Lu₃HfPd₄ (#8), uniaxially strained by +0.8% along [001]
functional: PET-OMat-S (machine-learned potential)
lowest q = 0 optical phonon frequency ν_opt (minus sign if imaginary): 48.64 1/cm

CdHgZn₂Te₄ (#111)
functional: PET-OMat-S+D3(BJ) (machine-learned potential)
lowest q = 0 optical phonon frequency ν_opt (minus sign if imaginary): 21.10 1/cm
κ_l,avg (300 K): 2.051 W/(m·K)
lattice contribution to the thermal conductivity normal to the c axis at room temperature: 2.146 W/(m·K)
κ_ph ∥ c at room temperature: 1.861 W/(m·K)
directionally averaged lattice thermal conductivity at room temperature without isotope scattering: 2.072 W/(m·K)

InGaAlP₃ (#44)
functional: r2SCAN meta-GGA
lowest q = 0 optical phonon frequency ν_opt (minus sign if imaginary): 79.42 1/cm
κ_l,avg (300 K): 34.55 W/(m·K)
directionally averaged lattice thermal conductivity at room temperature without isotope scattering: 35.06 W/(m·K)

BaPb₂V₆O₁₈ (#5), strained +4.5% in shear between [001] and [010]
functional: DFT (PBEsol)
lowest q = 0 optical phonon frequency ν_opt (minus sign if imaginary): 29.31 1/cm

KAcSeTe (#160)
functional: BEEF-vdW
lowest q = 0 optical phonon frequency ν_opt (minus sign if imaginary): 76.70 1/cm

CuPN₂ (#122)
functional: DFT (PBEsol)
lowest q = 0 optical phonon frequency ν_opt (minus sign if imaginary): 118.8 1/cm
κ_ph ∥ c at room temperature: 18.90 W/(m·K)

LiCuAl₂Se₄ (#82)
functional: PET-MAD-S 1.6+D3(BJ) (machine-learned potential)
lowest q = 0 optical phonon frequency ν_opt (minus sign if imaginary): 66.83 1/cm

MnCrB₂ (#38), lattice parameters set to WCrB₂ values
functional: r2SCAN meta-GGA
lowest q = 0 optical phonon frequency ν_opt (minus sign if imaginary): 200.1 1/cm

K₂NbBiO₆ (#225)
functional: PET-OMAD-S (machine-learned potential)
lowest q = 0 optical phonon frequency ν_opt (minus sign if imaginary): 77.08 1/cm
κ_l,avg (300 K): 6.472 W/(m·K)
directionally averaged lattice thermal conductivity at room temperature without isotope scattering: 6.486 W/(m·K)

Y2Cu2In (Immm)
functional: PET-OMat-S (machine-learned potential)
lowest q = 0 optical phonon frequency ν_opt (minus sign if imaginary): 95.08 1/cm

Cd₃MgS₂Te₂ (#160)
functional: r2SCAN meta-GGA
lowest q = 0 optical phonon frequency ν_opt (minus sign if imaginary): 24.29 1/cm
lattice contribution to the thermal conductivity normal to the c axis at room temperature: 4.362 W/(m·K)

LaPtAsF (P4/nmm)
functional: DFT (PBEsol)
lowest q = 0 optical phonon frequency ν_opt (minus sign if imaginary): 67.41 1/cm

NaScAg₂Cl₆ (#146), +1.5% isotropic strain within the (0001) plane
functional: r2SCAN meta-GGA
lowest q = 0 optical phonon frequency ν_opt (minus sign if imaginary): 31.81 1/cm
direction-averaged optical dielectric constant: 3.401
directionally averaged long-wavelength refractive index: 1.844
double refraction (n_e − n_o): -0.053

KGaSSe (#160), lattice parameters set to TlGaSSe values
functional: r²SCAN+D3(BJ)
lowest q = 0 optical phonon frequency ν_opt (minus sign if imaginary): -110.3 1/cm

Cd3ZnSe3Te (Cm), -1.5% uniaxial strain along [100]
functional: r2SCAN meta-GGA
lowest q = 0 optical phonon frequency ν_opt (minus sign if imaginary): 29.43 1/cm

V2PtSi2 (Immm)
functional: HSE06 hybrid DFT
lowest q = 0 optical phonon frequency ν_opt (minus sign if imaginary): 88.21 1/cm